Task: estimate the HSE06+D3(BJ)//r2SCAN+rVV10 result for a 4-atom Mn cluster adsorbed on Si(111) whose top Si atoms each carry one CH₃ (best structure from the search, no reaction with the substrate) (remark: the same calculation in r2SCAN+rVV10 missed its lab check; includes a change of depth between the clusters; another search's cluster is lower in this method; rests on an intact structure that is metastable against reacting with the surface).
Answer: fragmentation energy, N → 2 + 2 atoms, both fragments adsorbed 2.96 eV